Simulation summary

amorphous InGaZnO₄ surface model (OH coverage = 6.9 nm⁻²), band of the O-H stretch of OH bonded to Ga and Hf (one mode per cell) at the reacting site after the step O-H* + HfCl4 → O-HfCl3* + HCl, 1.2 nm² cell / DFT-PBEsol (remark: not checked against measurements; one small patch, and a learned potential made the glass; the product may have lower forms) / surface-normal component of the infrared intensity per cell 13 km/mol
β-Si₃N₄(0001) surface terminated with 6.0 NH₂ and 6.0 NH per nm², band of the bend of NH bonded to two Si (the lower in wavenumber of 2 such; one mode per cell) at the reacting site before the step N-H* + N-Hf(NH2)3* → (N)2Hf(NH2)2* + NH3 (earlier: HfCl4 binds at N-H and loses Cl as HCl, then NH3 replaces the grafted group's Cl with NH2, releasing HCl (three times)), 1.5 nm² cell / DFT-PBEsol (remark: not checked against measurements; rough, from few k-points) / per-cell infrared absorption intensity summed over x and y in the surface plane 390 km/mol
hydroxylated (101) face of α-cristobalite SiO₂ with 4.9 OH nm⁻² present as single silanols, band of the O-H stretch of OH bonded to Hf and Si (one mode per cell) at the reacting site after the step O-HfBr3* + H2O → O-HfBr2(OH)* + HBr (earlier: HfBr4 binds at O-H and loses Br as HBr), 1.6 nm² cell / r2SCAN+rVV10 (remark: not checked against measurements; the product may have lower forms) / surface-normal component of the infrared intensity per cell 8.7 km/mol
otherwise H-terminated Si(001)-2×1, band of the antisymmetric deformation of CH3 bonded to Ge (2 modes per cell) at the reacting site after the step SiH3CH3(g) → SiH3* + CH3* (at neighbouring atoms of two dimers in one row (bare Ge and bare Ge)), 2.4 nm² cell / rev-vdW-DF2 (remark: not checked against measurements; the product may have lower forms) / surface-normal component of the infrared intensity per cell 1.6 km/mol
bare Ru(0001) surface, band of the symmetric Ru-Si stretch of SiH bonded to three Ru (one mode per cell) at the reacting site after the step SiH3* → SiH2* + H* (earlier: SiH4 dissociates at its bond to H), 1.0 nm² cell / rev-vdW-DF2 (remark: not checked against measurements; other bonds also changed, which the equation doesn't show; the product may have lower forms) / surface-normal component of the infrared intensity per cell 2.7 km/mol